According to r2SCAN, BeSc$_{2}$TiO$_{6}$ (space group Pnma) has a B$_{0}$ of 191 GPa.
According to PBEsol, Li$_{6}$Al$_{2}$Si (space group P$\bar{3}$m1) has an atomic volume of 15.3 A^3/atom.